Computed values

| compound | symmetry | system | method | remark | result |
|---|---|---|---|---|---|
| CaGa2SiN4 | I-42m, No. 121 | - | PET-MAD-S 1.6 (machine-learned potential) | - | bulk modulus 160 GPa |
| Cd4SnGeO8 | C2/m, No. 12 | biaxial ε∥ = +0.5%, (010) plane | r2SCAN | - | lowest optical phonon at the zone centre (negative if imaginary) 61.50 cm⁻¹ |
| Hg2Te2Se3S | Cm, No. 8 | biaxial ε∥ = +0.75%, (001) plane | rVV10 | without LO-TO splitting | highest zone-center phonon frequency 270 cm-1 |
| Ca3Sc4O9 | R3, No. 146 | - | MACE-MPA-0 (machine-learned potential) | without LO-TO splitting | highest zone-center phonon frequency 679 cm-1 |
| V2Mn | I4/mmm, No. 139 | biaxial ε∥ = -1%, (110) plane | HSE06 | without LO-TO splitting | highest zone-center phonon frequency 406 cm-1 |
| In2As | P63/mmc, No. 194 | - | r²SCAN+SOC | - | volume 23.8 Å³/atom |
| SrCa5P3At3 | Cm | at 4.5 GPa | rev-vdW-DF2 | - | theoretical smallest direct gap 1.708 eV |
| WF3 (tungsten(III) fluoride) | C2/m, No. 12 | - | rVV10 | - | theoretical band gap 0.51 eV |
| Ba3Y | Pmm2, No. 25 | - | PBEsol | doubtful | mean Fermi velocity 2.056 10⁵ m/s |
| Ga5N3As2 | R3m, No. 160 | biaxial ε∥ = -1%, (10-10) plane | r2SCAN | - | volume 15.3 Å³/atom |
| LiPr2O3H | Immm | - | PBEsol | - | volume 11.1 Å³/atom |
| ScPtGa | P63/mmc, No. 194 | - | PBEsol | - | density of states within about 0.2 eV of the Fermi level 0.405 states/eV per atom; shear modulus (Hill average) 54.94 GPa; Young's modulus (Hill average) 145.4 GPa; elastic constant C11 278.6 GPa; elastic constant C12 146.9 GPa; elastic constant C13 79.67 GPa |